First-principles data

Task: estimate the transition-state theory on optB88-vdW//r2SCAN+rVV10 (no better than guessing on published processes) result for the initial uptake of bis(acetylacetonato)dicarbonylruthenium with no inhibitor on clean Ru(0001) slab relative to AlN(0001) with NH3 on one quarter of the topmost Al atoms and NH2 on all the others (precursor at 10 Pa) (remark: r2SCAN+rVV10 missed its lab check on sticking probabilities; first steps on ideal surfaces, not a film's selectivity; this approach missed its lab check on selectivity; uptake on AlN may be too high; uptake on Ru(0001) may be too high).
Answer: log10 of the uptake rate ratio of Ru(0001) to AlN at 150 °C 11.9, log10 of the uptake rate ratio of Ru(0001) to AlN at 250 °C 9.9 and log10 of the uptake rate ratio of Ru(0001) to AlN at 350 °C 8.7